DFT (LDA) predicts that CdBeSe₂ (I4̄2d) has a formation energy per atom of -0.66 eV per atom. PET-OMAD-S (machine-learned potential) predicts that PbCs₂Sb₂ (Ibam) has a formation energy per atom of -0.30 eV per atom.